When 3C-SiC (F-43m) with Tl on 6.25% of the C sites (3.0×10²¹ cm⁻³) (periodic array of neutral dopants, at the undoped r2SCAN lattice, no spin-orbit coupling) is calculated with LAK on r2SCAN geometries (remark: not checked against measurements; its carriers are neither clearly free nor bound; the valence band edge is ill-defined), the calculated mean energy of the lowest majority-spin impurity band in the gap (above the valence band edge) is 1.12 eV, the calculated bottom of the lowest majority-spin impurity band in the gap (above the valence band edge) is 0.91 eV, the calculated top of the lowest majority-spin impurity band in the gap (above the valence band edge) is 1.63 eV, the filling of the lowest majority-spin impurity band in the gap is 100 %, the share on Tl of the lowest majority-spin impurity band in the gap is 30 % and the share on Tl's neighbors of the lowest majority-spin impurity band in the gap is 27 %.

We ran LAK on r2SCAN geometries on 4H-SiC:Cd (P63mc, [Cd] = 1.3×10²¹ cm⁻³, 2.78% of C sites) (periodic supercell, dopant charge state q = 0, h site next to 4 Si, undoped r2SCAN cell parameters, site point group 3m, SOC not included) (remark: not checked against measurements; another form is close in energy, and other methods may prefer it) and found that its calculated mean energy of the lowest majority-spin impurity band in the gap (above the valence band edge) is 1.79 eV, its calculated bottom of the lowest majority-spin impurity band in the gap (above the valence band edge) is 1.67 eV, its calculated top of the lowest majority-spin impurity band in the gap (above the valence band edge) is 1.85 eV, its filling of the lowest majority-spin impurity band in the gap is 100 %, its share on Cd of the lowest majority-spin impurity band in the gap is 30 % and its share on Cd's neighbors of the lowest majority-spin impurity band in the gap is 30 %.

When Ge-substituted cubic BN (F-43m) ([Ge] = 1.3×10²¹ cm⁻³, 1.56% of N sites) (periodic doping, neutral charge state, lattice vectors held at pristine r2SCAN values, 3m symmetry at the dopant, SOC off) is calculated with LAK on r2SCAN geometries (remark: not checked against measurements; another form is close in energy, and other methods may prefer it), the calculated mean energy of the lowest majority-spin impurity band in the gap (above the valence band edge) is 1.43 eV, the calculated bottom of the lowest majority-spin impurity band in the gap (above the valence band edge) is 1.19 eV, the calculated top of the lowest majority-spin impurity band in the gap (above the valence band edge) is 1.74 eV, the filling of the lowest majority-spin impurity band in the gap is 100 %, the share on Ge of the lowest majority-spin impurity band in the gap is 32 % and the share on Ge's neighbors of the lowest majority-spin impurity band in the gap is 28 %.